Simulation summary

Ru(0001) with 1.0×10¹⁴ cm⁻² Cl adsorbed on the terrace, etch step *RuCl + *Cl → RuCl2(g) (the Ru is an adatom, and takes Cl from the terrace), 1.01 nm² cell; r2SCAN+rVV10 (remark: not checked against measurements; the open-shell product is less sure); overall reaction energy to the desorbed products: 5.22 eV; E_des of the gaseous product: 5.05 eV